Calculated properties

We ran r2SCAN+D4 on post-perovskite CaIrO3 and found that its site-resolved spin magnetic moment of Ir is 0.41 μB.
We ran revPBE+D3 on EuF3 (No. 62) and found that its site-resolved spin magnetic moment of Eu is 5.94 μB.